Co2PdNiGe4 (Pm) by DFT (PBE) -> mean atomic volume 14 Å³ per atom
Zr2Se3Te (Cm) by PBE+D3(BJ) -> mean atomic volume 26 Å³ per atom